Computed values

Task: estimate the r2SCAN result for monoclinic Cu2InAlSe2S2 in #5.
Answer: square root of the a-axis mean-square displacement of Al at 298 K 0.096 angstrom, rms displacement of Al along the b axis at 298 K 0.094 angstrom, u_rms of Al along c at 298 K 0.098 angstrom, square root of the a-axis mean-square displacement of Se at 298 K 0.097 angstrom, rms displacement of Se along the b axis at 298 K 0.098 angstrom and u_rms of Se along c at 298 K 0.100 angstrom

Task: estimate the r2SCAN result for AgCuHgSiS4 in I-4.
Answer: u_rms of Ag along c at 298 K 0.172 angstrom, rms displacement of Ag perpendicular to c at 298 K 0.160 angstrom, u_rms of Cu along c at 298 K 0.132 angstrom, rms displacement of Cu perpendicular to c at 298 K 0.142 angstrom, u_rms of Hg along c at 298 K 0.172 angstrom and rms displacement of Hg perpendicular to c at 298 K 0.147 angstrom

Q: What does r2SCAN give for tetragonal Ag2GaBSe4 in #82?
A: The u_rms of Se along c at 298 K is 0.126 angstrom and the rms displacement of Se perpendicular to c at 298 K is 0.107 angstrom.

Task: estimate the r2SCAN+rVV10 result for AgAlP2Se6 in C2.
Answer: square root of the a-axis mean-square displacement of Ag at 298 K 0.163 angstrom, rms displacement of Ag along the b axis at 298 K 0.159 angstrom, u_rms of Ag along c at 298 K 0.228 angstrom, square root of the a-axis mean-square displacement of Al at 298 K 0.101 angstrom, rms displacement of Al along the b axis at 298 K 0.102 angstrom and u_rms of Al along c at 298 K 0.125 angstrom

Q: What does r2SCAN+rVV10 give for monoclinic POF in #4?
A: The square root of the a-axis mean-square displacement of F at 298 K is 0.212 angstrom, the rms displacement of F along the b axis at 298 K is 0.190 angstrom and the u_rms of F along c at 298 K is 0.223 angstrom.

Task: estimate the r2SCAN result for tetragonal CuAlGeS4 in #82.
Answer: u_rms of S along c at 298 K 0.094 angstrom and rms displacement of S perpendicular to c at 298 K 0.093 angstrom

Q: What does r2SCAN+rVV10 give for orthorhombic Ba2OS in #31?
A: The square root of the a-axis mean-square displacement of Ba at 298 K is 0.104 angstrom, the rms displacement of Ba along the b axis at 298 K is 0.100 angstrom, the u_rms of Ba along c at 298 K is 0.115 angstrom, the square root of the a-axis mean-square displacement of O at 298 K is 0.116 angstrom, the rms displacement of O along the b axis at 298 K is 0.118 angstrom and the u_rms of O along c at 298 K is 0.141 angstrom.

Q: What does r2SCAN+rVV10 give for orthorhombic CsSmSiS4 in #19?
A: The square root of the a-axis mean-square displacement of Si at 298 K is 0.098 angstrom, the rms displacement of Si along the b axis at 298 K is 0.099 angstrom, the u_rms of Si along c at 298 K is 0.105 angstrom, the square root of the a-axis mean-square displacement of S at 298 K is 0.112 angstrom, the rms displacement of S along the b axis at 298 K is 0.114 angstrom and the u_rms of S along c at 298 K is 0.112 angstrom.

Q: What does r2SCAN give for monoclinic SrZrSi2O7 in #5?
A: The square root of the a-axis mean-square displacement of Si at 298 K is 0.060 angstrom, the rms displacement of Si along the b axis at 298 K is 0.065 angstrom, the u_rms of Si along c at 298 K is 0.062 angstrom, the square root of the a-axis mean-square displacement of O at 298 K is 0.086 angstrom, the rms displacement of O along the b axis at 298 K is 0.084 angstrom and the u_rms of O along c at 298 K is 0.087 angstrom.

Q: What does r2SCAN+rVV10 give for orthorhombic Sr2AlSbTe5 in #36?
A: The square root of the a-axis mean-square displacement of Sr at 298 K is 0.107 angstrom, the rms displacement of Sr along the b axis at 298 K is 0.138 angstrom, the u_rms of Sr along c at 298 K is 0.141 angstrom, the square root of the a-axis mean-square displacement of Al at 298 K is 0.105 angstrom, the rms displacement of Al along the b axis at 298 K is 0.118 angstrom and the u_rms of Al along c at 298 K is 0.117 angstrom.

Q: What does r2SCAN give for monoclinic KVO2(SeO4)·3H2O in #4?
A: The square root of the a-axis mean-square displacement of O at 298 K is 0.126 angstrom, the rms displacement of O along the b axis at 298 K is 0.142 angstrom and the u_rms of O along c at 298 K is 0.147 angstrom.

Q: What does r2SCAN+rVV10 give for YAlSe3 in Cmc21?
A: The square root of the a-axis mean-square displacement of Y at 298 K is 0.092 angstrom, the rms displacement of Y along the b axis at 298 K is 0.123 angstrom, the u_rms of Y along c at 298 K is 0.107 angstrom, the square root of the a-axis mean-square displacement of Al at 298 K is 0.100 angstrom, the rms displacement of Al along the b axis at 298 K is 0.127 angstrom and the u_rms of Al along c at 298 K is 0.105 angstrom.